Relaxed structures from a DFT study of cleavage through a sheet of interstitial B in the (100) plane of Mo (Im-3m); 2.52 B per nm² or 1 per 4 primitive cells of the plane, neutral cell, cut between atomic planes 1.58 Å apart

They can include metastable forms, forms that only their symmetry keeps from distorting, and reference structures, such as a clean host or a free molecule. Many lattices were held, and may come from another functional. Learned potentials proposed many of the starting structures, and made any amorphous part.

A slab (1 B and 40 Mo atoms), relaxed in r2SCAN with the first 8 atoms held:
41
Lattice="6.3028 0 0 0 6.3028 0 0 0 26.7" pbc="T T F"
Mo 1.576 1.575 12.553
Mo 4.727 1.575 12.553
Mo 1.576 4.727 12.553
Mo 4.727 4.727 12.553
Mo 0 0 14.128
Mo 3.152 0 14.128
Mo 0 3.151 14.128
Mo 3.152 3.151 14.128
Mo 1.399 1.402 6.368
Mo 4.899 1.747 6.367
Mo 4.554 4.55 6.368
Mo 1.746 4.897 6.37
Mo 3.16 0.008 7.798
Mo 3.139 3.14 7.799
Mo 0.009 3.159 7.798
Mo 6.292 6.29 7.799
Mo 1.571 1.569 9.408
Mo 4.728 1.576 9.41
Mo 1.575 4.726 9.412
Mo 4.721 4.721 9.408
Mo 3.15 3.15 10.963
Mo -0.001 3.15 10.961
Mo 3.15 6.301 10.962
Mo 6.302 6.301 10.963
Mo 1.577 1.577 15.732
Mo 4.727 1.575 15.707
Mo 1.575 4.726 15.702
Mo 4.729 4.728 15.732
Mo 3.175 0.023 17.272
Mo 6.282 0.021 17.273
Mo 3.174 3.13 17.273
Mo 6.283 3.131 17.272
Mo 1.578 4.728 18.763
Mo 1.579 1.574 18.939
Mo 4.731 1.579 18.891
Mo 4.726 4.729 18.939
Mo 0.068 3.219 20.33
Mo 3.089 3.209 20.334
Mo 0.058 6.239 20.334
Mo 3.095 6.245 20.335
B 1.581 4.731 21.02

A periodic cell of the crystal with a sheet of the guest (Mo40B), relaxed in r2SCAN with its height free:
{"group": "Amm2", "cell": {"a": 16.013, "b": 8.913, "c": 8.913}, "sites": [["B", "2a", 0, 0, 0.2508], ["Mo", "2a", 0, 0, 0.0022], ["Mo", "2a", 0, 0, 0.4994], ["Mo", "2b", 0.5, 0, 0.2503], ["Mo", "2b", 0.5, 0, 0.7502], ["Mo", "4c", 0.1004, 0, 0.7503], ["Mo", "4c", 0.1248, 0, 0.2502], ["Mo", "4c", 0.204, 0, 0.5045], ["Mo", "4c", 0.204, 0, 0.9964], ["Mo", "4c", 0.3016, 0, 0.7503], ["Mo", "4c", 0.3061, 0, 0.2502], ["Mo", "4c", 0.4014, 0, 0.5008], ["Mo", "4c", 0.4014, 0, 0.9997], ["Mo", "4d", 0, 0.2486, 0.2508], ["Mo", "4e", 0.5, 0.25, 0.0003], ["Mo", "8f", 0.1031, 0.25, 0.0003], ["Mo", "8f", 0.204, 0.2459, 0.7505], ["Mo", "8f", 0.3027, 0.25, 0.5003], ["Mo", "8f", 0.4014, 0.2494, 0.7503]]}
